compound & space group & case & expt. & method & calculated VBM–CBM gap [eV] \\
\hline
NaO$_{2}$Sb & P4mm & +2% biaxial strain in the (110) plane, other dimensions held & - & HSE06@PBE & 1.59 \\
CSe2 & Ima2 & - & - & HSE06@PBE & 1.93 \\
O$_{2}$Si & Cmcm & +1% biaxial strain in the (100) plane & unstrained O2Si (amorphous, fused silica): band gap 9.0 eV (298 K) & r2SCAN meta-GGA & 6.15 \\
Lu$_{4}$O$_{12}$Ti$_{3}$ & R$\bar{3}$ & on the lattice of La4Ti3O12 & - & HSE06 hybrid DFT & 3.69 \\
AlInN$_{2}$ & P3m1 & +1.6% biaxial strain in the (0001) plane, other dimensions held & Al0.5In0.5N (alloy, wurtzite, P63mc): optical gap 2.56 eV (film, sputtered on sapphire, degenerate n-type 10^20-10^21 cm-3, Burstein-Moss shifted) & DFT (PBEsol) & 0.90 \\
FeNiTi2O6 & R3 & +2% biaxial strain in the (0001) plane, other dimensions held & - & DFT (PBE) & 0.00 \\
Mo2SSe3 & P-3m1 & +1.5% biaxial strain in the (0001) plane, other dimensions held & - & HSE06@PBE & 1.00 \\
O$_{5}$Ta$_{2}$ & Pmm2 & - & O5Ta2 (phase not stated): band gap 3.9 eV & PBE0@PBE & 4.54 \\
AgI & Fm$\bar{3}$m & - & AgI (phase not stated): band gap 2.8 eV (direct) & revPBE & 0.56 \\
CFO$_{3}$RbZn & P$\bar{6}$m2 & - & - & GW (G0W0@PBE) & 3.05 \\
AlInMnNi & P4/mmm & +3% biaxial strain in the (001) plane, other dimensions held & - & DFT-LDA & 0.00 \\
N$_{2}$TaW & P3m1 & -1.6% biaxial strain in the (0001) plane & - & r²SCAN+rVV10 & 0.00 \\